Simulation summary

According to vdW-DF, KRbLa2Sn4O12 (I4/mmm) (remark: doubtful: it includes the strain energy of another functional's geometry) has an excess enthalpy over a mechanical mixture of P4/mmm RbLaSn2O6 and P4/mmm KLaSn2O6 of 0.372 meV atom⁻¹.